Relaxed structures from a DFT study of these cases:
- an O vacancy with added 2 Cl near the interface of SiO2 on Si(001) (model 2)
- an O vacancy near the interface of SiO2 on Si(001) (model 2)

They can include metastable forms and reference structures, such as a clean host or a free molecule. Learned potentials proposed many of the starting structures, and made any amorphous part.

A periodic cell (H6O84Si167), relaxed in r2SCAN:
257
Lattice="12.1738 0 0 0 12.1738 0 0.0833 -0.0539 29.9199" pbc="T T T"
H 12.139 8.197 0.043
Si 9.085 6.964 0.196
Si 7.047 10.762 0.526
O 7.866 7.946 0.65
Si 4.116 5.263 0.65
Si 0.943 0.43 0.812
O 8.62 5.588 0.911
O 3.864 6.814 1.039
H 3.542 1.252 1.095
Si 10.077 3.027 1.099
Si 11.178 7.776 1.077
O 2.057 11.445 1.127
Si 4.928 1.778 1.205
Si 0.037 4.117 1.215
Si 10.923 11.664 1.257
Si 7.328 8.859 1.924
O 2.995 9.122 1.866
Si 6.161 0.07 2.198
Si 8.744 4.614 2.223
Si 1.145 2.356 2.291
Si 4.748 3.778 2.353
Si 3.548 7.671 2.394
Si 2.524 10.586 2.438
Si 9.931 1.167 2.481
Si 12.066 6.092 2.451
Si 11.006 9.673 2.454
Si 6.745 4.299 3.519
Si 5.595 8.024 3.486
Si 7.936 0.685 3.625
Si 9.04 9.212 3.605
Si 4.363 11.52 3.598
Si 2.968 3.029 3.666
Si 1.805 6.703 3.689
Si 10.282 5.487 3.807
Si 0.647 10.248 3.813
Si 11.658 1.837 3.868
Si 6.134 6.153 4.878
Si 3.686 1.188 4.96
Si 7.312 2.505 4.974
Si 2.399 4.865 5.033
Si 9.646 7.378 5.029
Si 4.946 9.738 4.998
Si 8.498 11.018 5.003
Si 10.977 3.684 5.143
Si 0.058 12.131 5.117
Si 1.232 8.458 5.152
Si 5.491 1.86 6.335
Si 4.295 5.511 6.29
Si 1.902 0.592 6.403
Si 9.114 3.066 6.407
Si 7.86 6.735 6.385
Si 11.508 7.92 6.413
Si 3.11 9.123 6.388
Si 6.708 10.388 6.388
Si 10.341 11.569 6.388
Si 0.623 4.302 6.467
Si 6.099 0.043 7.722
Si 9.739 1.226 7.741
Si 4.884 3.693 7.697
Si 8.503 4.907 7.744
Si 3.684 7.302 7.729
Si 1.254 2.43 7.751
Si 12.149 6.124 7.796
Si 7.282 8.561 7.751
Si 10.943 9.758 7.763
Si 2.489 10.95 7.758
Si 7.923 0.619 9.092
Si 11.583 1.817 9.094
Si 3.068 3.076 9.096
Si 6.688 4.289 9.103
Si 10.323 5.503 9.128
Si 1.836 6.749 9.104
Si 5.466 7.952 9.114
Si 9.111 9.153 9.105
Si 0.624 10.366 9.096
Si 4.294 11.608 9.104
Si 7.292 2.432 10.44
Si 10.952 3.646 10.435
Si 2.443 4.91 10.442
Si 12.187 -0.003 10.481
Si 3.667 1.245 10.471
Si 6.099 6.136 10.458
Si 9.728 7.352 10.47
Si 1.228 8.568 10.489
Si 4.87 9.793 10.472
Si 8.527 10.979 10.469
Si 1.845 0.613 11.839
Si 5.486 1.842 11.84
Si 9.123 3.018 11.777
Si 0.6 4.294 11.775
Si 4.275 5.523 11.802
Si 7.91 6.769 11.831
Si 11.544 7.974 11.836
Si 6.694 10.407 11.819
Si 10.361 11.537 11.848
Si 3.044 9.224 11.85
Si 1.249 2.483 13.119
Si 8.505 4.869 13.073
Si 12.117 6.112 13.122
Si 3.691 7.374 13.131
Si 6.032 0.003 13.224
Si 9.722 1.196 13.154
Si 4.916 3.706 13.163
Si 7.347 8.64 13.194
Si 10.965 9.748 13.307
Si 2.401 10.993 13.305
Si 11.593 1.837 14.425
Si 1.798 6.785 14.375
Si 7.882 0.605 14.525
Si 3.087 3.085 14.477
Si 6.754 4.336 14.525
Si 10.253 5.496 14.465
Si 5.534 7.984 14.504
Si 9.119 9.176 14.695
Si 0.584 10.38 14.748
Si 4.235 11.566 14.68
Si 10.951 3.641 15.744
Si 2.54 5.02 15.674
Si 7.402 2.493 15.835
Si 6.378 6.254 15.841
Si 3.661 1.325 15.934
Si 9.345 7.132 15.901
Si 12.136 0.179 15.991
Si 1.151 8.393 15.979
Si 4.807 9.649 16.02
Si 8.498 11.086 16.053
Si 0.596 4.509 16.908
Si 4.224 6.075 17.017
Si 11.455 7.312 17.116
Si 10.101 0.299 17.246
Si 5.558 2.036 17.175
Si 9.354 2.638 17.179
Si 1.785 0.933 17.305
Si 3.222 8.271 17.282
Si 6.696 10.174 17.351
O 12.109 5.878 17.557
O 5.297 3.395 18.033
O 7.241 8.782 18.068
H 2.15 11.979 18.202
O 5.991 0.924 18.274
Si 1.428 3.012 18.461
O 11.31 8.064 18.54
O 9.134 3.419 18.635
Si 4.235 4.428 18.688
O 3.059 8.543 18.904
O 2.859 3.616 18.983
Si 6.004 11.662 19.002
O 9.878 10.13 19.199
Si 10.467 11.629 19.404
Si 7.403 8.18 19.567
Si 10.312 8.646 19.645
O 4.521 11.392 19.602
O 0.434 2.925 19.74
O 6.43 6.892 19.679
O 8.962 7.763 19.799
O 12.037 11.655 19.869
O 4.791 4.886 20.137
Si 8.891 3.221 20.229
O 7.055 11.693 20.239
O 7.885 1.979 20.444
Si 3.018 8.332 20.514
H 6.992 9.159 20.583
O 9.631 0.063 20.657
Si 5.386 6.253 20.745
O 2.314 0.025 20.768
Si 8.103 0.48 21.006
O 10.295 2.886 20.953
O 8.223 4.492 20.991
O 4.163 7.288 21.007
O 1.548 7.856 20.981
O 11.171 8.785 20.994
Si 3.653 11.294 20.959
Si 11.884 2.759 21.165
O 3.283 9.75 21.226
Si 0.743 12.102 21.169
O 0.165 1.322 21.745
O 11.725 6.423 21.824
Si 0.132 7.929 21.76
O 6.219 5.838 22.074
O 0.137 3.878 22.232
O 4.545 11.785 22.206
O 0.686 11.006 22.331
Si 7.354 4.71 22.356
H 7.902 0.384 22.454
O 6.696 3.289 22.788
Si 12.027 5.295 22.93
O 0.233 8.634 23.224
O 8.267 5.2 23.605
Si 0.091 10.211 23.587
O 1.176 5.776 23.702
Si 4.603 0.009 23.766
O 4.971 1.571 23.817
O 10.736 10.71 23.794
O 10.84 5.271 24.008
Si 6.157 2.595 24.148
O 3.153 11.904 24.424
Si 9.456 4.76 24.619
O 5.723 11.369 24.579
O 9.562 3.143 24.708
O 8.227 10.643 24.756
O 7.347 1.791 24.912
O 6.353 8.872 24.942
O 0.973 10.517 24.917
O 3.265 5.185 24.991
O 5.616 6.363 24.952
Si 9.751 11.075 25.025
O 5.556 3.756 25.084
O 9.711 0.516 25.242
Si 1.683 5.393 25.173
Si 6.746 10.389 25.329
Si 8.875 1.889 25.458
Si 4.772 5.094 25.489
Si 2.411 10.98 25.514
O 0.994 3.974 25.596
Si 6.077 7.6 25.879
O 3.336 9.705 25.887
O 9.245 5.427 26.083
O 1.326 6.615 26.183
O 10.314 10.157 26.229
O 2.939 2.469 26.555
O 7.419 7.235 26.7
O 0.479 1.55 26.798
Si 1.398 2.91 26.758
O 4.9 7.918 26.941
O 2.193 11.76 26.91
O 8.847 2.246 27.03
O 6.682 10.551 26.959
O 4.748 5.165 27.106
H 3.64 2.65 27.19
Si 8.31 6.015 27.267
Si 3.761 8.996 27.29
O 12.051 8.501 27.481
Si 1.123 7.427 27.574
Si 11.154 9.869 27.567
Si 0.924 0.235 27.667
O 7.327 4.815 27.76
O 12.03 11.209 27.835
O 2.458 8.287 27.929
O 5.452 2.926 28.071
O 1.147 3.69 28.136
Si 5.789 4.519 28.144
O 5.522 0.305 28.253
O 4.44 10.062 28.32
Si 5.853 10.878 28.343
O 9.31 0.154 28.49
Si 8.912 1.724 28.539
O 9.179 6.598 28.51
O 0.932 6.279 28.717
O 10.038 9.787 28.767
Si 5.887 1.683 29.03
O 1.271 0.765 29.161
O 7.482 1.825 29.281
Si 1.322 4.789 29.286
O 9.904 2.652 29.412
O 5.504 5.142 29.599
Si 9.417 11.097 29.58
O 2.896 4.725 29.732
